HSE06-D3(BJ)//r2SCAN+rVV10 run on silicon (100)-(2×1) with a single chlorine on each dimer atom, etch step (*Ge)2(*SiCl)SiCl → the surface without it + SiCl2(g) (SiCl2 leaving, with its neighbour's Cl; Ge in place of two of the site's Si neighbours), 1.18 nm^2 surface supercell (remark: r2SCAN+rVV10 missed its lab check on barriers; for the first to leave a perfect terrace; the saddle may be that of another motion) finished: activation energy = 4.81 eV, reverse barrier from an intermediate = 1.05 eV, overall activation energy with desorption included, taken as the largest climb from any state to a later one = 5.46 eV
harmonic transition-state theory on RPBE//rev-vdW-DF2 run on surface reaction AlH(CH3)2* + RhCl3* ⟶ AlH(CH3)2Cl* + RhCl2* on the Al/Rh-terminated RhAl(110) slab (remark: a bond is so stretched that an adsorbate may be little more than its pieces; the saddle is only one stage's, and another may be higher; DFT didn't follow the whole path) finished: lg(kf/s⁻¹) at 200 °C, site-normalised, unit coverages = 9.6, lg(kf/s⁻¹) at 300 °C, site-normalised, unit coverages = 10.0, lg(kf/s⁻¹) at 400 °C, site-normalised, unit coverages = 10.3, log10 kb (s⁻¹ per site, unit coverages) at 300 °C = 3.1
LAK ΔSCF on r2SCAN geometries run on low-density a-InGaZnO4 (ρ = 5.24 g/cm³), Ga atom (neighbours O at 1.82, 1.86 and 1.94 Å; H at 1.62 Å; nearest metal Ga at 2.94 Å; 1.62 Å from the defect) at interstitial H (charge -1; as H on metal; nearest metals Ga at 1.6 Å, Zn at 1.8 Å, Ga at 3.0 Å, Zn at 3.2 Å and Ga at 3.3 Å) (remark: not checked against measurements; a learned potential made the glass; usually not the lowest form at this charge; without the cell's charged background, about 0.2 eV higher per unit of positive charge) finished: gallium 2p core-level binding energy minus its mean value in the film without defects = -0.02 eV
HSE06 (partly with r2SCAN force constants) + T-matrix and Boltzmann transport run on wurtzite aluminium nitride [P63mc], Bi substitutional on Al, BTE-RTA, T = 300 K, q = +2, n_def = 1e20 cm⁻³, carrier-phonon scattering not included (remark: the same calculation in r2SCAN missed its lab check on dopants that give free carriers; the defect's scattering is probably a little low; from a small supercell, whose images affect the defect strongly) finished: 50% accumulation frequency of the lattice thermal conductivity = 6.8 THz, phonon mean free path Λ corresponding to a normalized cumulative thermal conductivity of 50% = 49 nm
ωB97M-V//ωB97X-D3(BJ) run on gaseous BMe(OMe)2, name: dimethoxy(methyl)borane finished: energy change of the cation on relaxation from the neutral geometry = -0.42 eV
DFT-LDA run on perovskite phase of CaTiO3, (001) film at -2% biaxial strain, space group Pm, pseudocubic axes a ≤ b, single domain at 0 K and fixed strain (remark: the same calculation in r2SCAN+rVV10 missed its lab check; functionals disagree over twofold along one direction; the cell is polar, so this may be a frozen ferroelectric's response; r2SCAN+rVV10 overestimates undoped CaTiO3's permittivity) finished: Tr(ε_static)/3 = 90.9, through-thickness static relative permittivity = 140, εs along a = 64.2, zero-frequency dielectric constant for E ∥ b = 68.4, c-axis static dielectric constant = 140
r2SCAN+rVV10 run on clean NiSi(010) with adsorbed BCl3, face indexed in Pnma with b the shortest axis, molecularly adsorbed at 0.89 per nm² (remark: not checked against measurements; the thin slab distorts; the surface is metastable, as it has a lower form; at best metastable, as a reacted form is lower in r2SCAN+rVV10) finished: energy of adsorption, negative when adsorption is favorable = -1.64 eV
one-shot HSE06 on r2SCAN+rVV10 orbitals and geometries run on slab model of the monoclinic Hf0.5Zr0.5O2 (111) surface (P21/c, free-standing, 5 cation layers), Hf and Zr planes interleaved one by one, top and bottom faces each gaining 4 O as peroxide per 49 Å² cell (remark: this method missed its lab check; the k-mesh can miss a band edge) finished: ionization energy from the bulk VBM at the surface with the higher vacuum level = 9.13 eV, ionisation energy from the bulk band edge (face with the lower vacuum level) = 8.98 eV